Calculated properties

At the PBEsol+DMFT level, 3R-NbS2 (R3m) (at 4 GPa) shows a maximum long-time d-shell magnetic moment in the paramagnetic phase of 0.231 μ_B, a largest equal-time local magnetic moment of any d shell of 1.689 μ_B and a quasiparticle mass enhancement factor m*/m_b of 1.156.
At the PBEsol+DMFT level, CoGe₂F₆ (P1̄) shows a maximum long-time d-shell magnetic moment in the paramagnetic phase of 2.928 μ_B and a largest equal-time local magnetic moment of any d shell of 2.940 μ_B.
According to PBEsol+DMFT, TiMn₂Te₆ (C2/m) (under +1.5% shear between [010] and [001]) has a maximum long-time d-shell magnetic moment in the paramagnetic phase of 2.904 μ_B and a largest equal-time local magnetic moment of any d shell of 3.181 μ_B.
At the PBEsol+DMFT level, NiPtF₆ (R3̄) shows a maximum long-time d-shell magnetic moment in the paramagnetic phase of 1.901 μ_B and a largest equal-time local magnetic moment of any d shell of 1.930 μ_B.
At the PBEsol+DMFT level, Ag₄Co (Ibam) (uniaxial strain ∥ [100]: +1.5%) shows a maximum long-time d-shell magnetic moment in the paramagnetic phase of 1.407 μ_B, a largest equal-time local magnetic moment of any d shell of 1.742 μ_B and a quasiparticle mass enhancement factor m*/m_b of 5.041.
According to PBEsol+DMFT, Fe₂AgSe₂ (I4/mmm) has a maximum long-time d-shell magnetic moment in the paramagnetic phase of 1.931 μ_B and a largest equal-time local magnetic moment of any d shell of 2.410 μ_B.
At the PBEsol+DMFT level, Ti (Pm3̄n) shows a maximum long-time d-shell magnetic moment in the paramagnetic phase of 0.462 μ_B, a largest equal-time local magnetic moment of any d shell of 1.722 μ_B and a quasiparticle mass enhancement factor m*/m_b of 1.353.
At the PBEsol+DMFT level, NiAg4Al5 (P3m1) shows a maximum long-time d-shell magnetic moment in the paramagnetic phase of 0.037 μ_B, a largest equal-time local magnetic moment of any d shell of 0.928 μ_B and a quasiparticle mass enhancement factor m*/m_b of 1.038.
At the PBEsol+DMFT level, L12 NbRu3 (Pm-3m) (+1.2% uniaxial strain along [110]) shows a maximum long-time d-shell magnetic moment in the paramagnetic phase of 0.165 μ_B, a largest equal-time local magnetic moment of any d shell of 1.704 μ_B and a quasiparticle mass enhancement factor m*/m_b of 1.217.
According to PBEsol+DMFT, Ni₂CuIn₂ (P3̄m1) (-1.5% isotropic strain within the (0001) plane) has a maximum long-time d-shell magnetic moment in the paramagnetic phase of 0.063 μ_B, a largest equal-time local magnetic moment of any d shell of 0.955 μ_B and a quasiparticle mass enhancement factor m*/m_b of 1.246.
According to PBEsol+DMFT, TiCoAg (I4mm) (pressure: 7.5 GPa) has a maximum long-time d-shell magnetic moment in the paramagnetic phase of 0.227 μ_B, a largest equal-time local magnetic moment of any d shell of 1.621 μ_B and a quasiparticle mass enhancement factor m*/m_b of 1.332.
According to PBEsol+DMFT, HfNb₃O₈ (R3̄m) has a maximum long-time d-shell magnetic moment in the paramagnetic phase of 0.813 μ_B, a largest equal-time local magnetic moment of any d shell of 1.508 μ_B and a quasiparticle mass enhancement factor m*/m_b of 2.658.